Within r2SCAN+rVV10, amorphous aluminum titanium oxide (Al0.62Ti0.38O1.69) (remark: a learned potential made the glass; this method failed its lab check; its conductivities tend to be low) is found to have an Allen–Feldman thermal conductivity κ_AF at T = 100 K of 0.549 W/m-K, an Allen–Feldman thermal conductivity κ_AF at T = 150 K of 0.865 W/m-K, an Allen–Feldman thermal conductivity κ_AF at T = 200 K of 1.11 W/m-K, an Allen–Feldman thermal conductivity κ_AF at T = 250 K of 1.29 W/m-K, an Allen–Feldman thermal conductivity κ_AF at T = 400 K of 1.58 W/m-K and an Allen–Feldman thermal conductivity κ_AF at T = 500 K of 1.68 W/m-K.
amorphous hafnium tantalum tellurium oxide (Hf0.4Ta0.23Te0.37O2.115) was studied in r2SCAN+rVV10 (remark: a learned potential made the glass; this method failed its lab check; its conductivities tend to be low), where its Allen–Feldman thermal conductivity κ_AF at T = 600 K equals 0.718 W/m-K.